With r²SCAN, we obtain for In4Pd6SnPb [C2/m, #12] a mean distance d_avg of the 14 nearest atoms from the In site of 3.055 Å.